Q: What does DFT-r2SCAN give for a neutral Nb-on-Zr antisite (site 1 of 3) in Zr3NbAl2C2 (P3m1) (32-atom cell, from the pure elements)?
A: The defect formation energy is 0.38 eV.